Simulation summary

We ran r²SCAN+rVV10 on NaMgPSO3·9H2O [P21] and found that its bulk over shear modulus is 3.06, its longitudinal sound speed is 5.41 km/s, its transverse sound speed is 2.58 km/s, its mean sound speed is 2.91 km/s, its Debye temperature is 416 K and its minimum lattice thermal conductivity is 1.4 W/(m K).
We ran r²SCAN+U+rVV10 on ZnCr2F12 [P-1] and found that its magnetisation is 0.13 T.
When Zn2CoAsO6 [C2/c, #15] is calculated with r²SCAN+U shifted to the HSE06 gap, the refractive index at 589 nm (perpendicular to the bc plane) is 2.03, the refractive index at 589 nm (along b) is 2.14 and the refractive index at 589 nm (along c) is 2.18.
We ran DFT-r2SCAN on Cu2PdSnS4 [I-42m, #121] and found that its interband ε2 (3 eV) is 4.1 and its interband ε2 (5 eV) is 6.9.
We ran r²SCAN with spin–orbit coupling on Pt2SnO6 [C2/m, #12] and found that its valence spin splitting is 0.00 meV, its valence spin splitting coefficient α is 0.00 eV Å, its conduction spin splitting is 0.00 meV and its conduction spin splitting coefficient α is 0.00 eV Å.
When Cu3MoS4 [P-43m, #215] is calculated with DFT-r2SCAN (remark: metallic, and in good metals electrons carry most of the heat), the bulk over shear modulus is 2.41, the longitudinal sound speed is 3.93 km/s, the transverse sound speed is 2.03 km/s, the mean sound speed is 2.28 km/s, the Debye temperature is 249 K and the minimum lattice thermal conductivity is 0.60 W/(m K).
When Sr4RhBr3 [P2/c, #13] is calculated with r²SCAN+rVV10, the nearest neighbours (Sr–Rh) is 2.84 Å and the nearest neighbours (Sr–Br) is 3.11 Å.
We ran DFT-r2SCAN on Ba2Mg6Ga3 [P-62m, #189] and found that its resistivity times mean free path along worst axis is 39.0 ×10⁻¹⁶ Ω m².
We ran r²SCAN+rVV10 on NaMg2AlTe4 [Pmn2_1, #31] and found that its mean Bader basin volume (Na) is 10.9 Å³, its mean Bader basin volume (Mg) is 7.7 Å³, its mean Bader basin volume (Al) is 8.1 Å³ and its mean Bader basin volume (Te) is 58.7 Å³.
When FeIr4CuGa2 [P4/mmm, #123] is calculated with DFT-r2SCAN, the unscreened plasma energy of free electrons is 5.23 eV, the least unscreened plasma energy over polarisations is 5.09 eV, the lowest plasmon is 20.50 eV, the sunlight absorbed by an opaque piece is 44 %, the daylight through a 10 nm film is 20 % and the width of hyperbolic range is 0.00 eV.
We ran DFT-r2SCAN on HfVAl6 [P4/mmm, #123] and found that its elastic constant (C11) is 228 GPa, its elastic constant (C12) is 92.3 GPa, its elastic constant (C13) is 50.1 GPa, its elastic constant (C33) is 253 GPa, its elastic constant (C44) is 110 GPa and its elastic constant (C66) is 144 GPa.
When TlAcS2 [R-3m, #166] is calculated with r²SCAN+rVV10, the electron density of states mass is 3.6 m_e, the effective density of conduction states at 300 K is 1.7e+20 per cm³, the distance to the next conduction band is 0.28 eV, the hole mass is 0.44 m_e, the hole density of states mass is 0.44 m_e and the effective density of valence states at 300 K is 7.2e+18 per cm³.
When double perovskite La2MgIrO6 is calculated with DFT-r2SCAN, the formation energy is -2.8 eV per atom.
When Ca8Au3As2 [Cmmm, #65] is calculated with DFT-r2SCAN, the absorption of a small sphere in water (400 to 700 nm) is 22 μm²/μm³ and the absorption of a small sphere in water (700 to 1350 nm) is 11 μm²/μm³.
We ran DFT-r2SCAN on AlCr2S4 [Fd-3m, #227] and found that its absorption of a small sphere in water (400 to 700 nm) is 7.6 μm²/μm³ and its absorption of a small sphere in water (700 to 1350 nm) is 15 μm²/μm³.
We ran DFT-r2SCAN on Ba8In2Al [Immm] and found that its volume is 44 Å³ per atom.